Crystal & Space group & Theory & Remark & Energy relative to the composition-weighted average of CaSn$_{2}$CuO$_{4}$ and CdSn$_{2}$CuO$_{4}$ in their P4mm forms [meV atom⁻¹] \\
\hline
tetragonal CaCdSn$_{4}$Cu$_{2}$O$_{8}$ & I4mm & r2SCAN+D3(BJ) & doubtful: the cell and its end members may not have kept one structure & -0.202 \\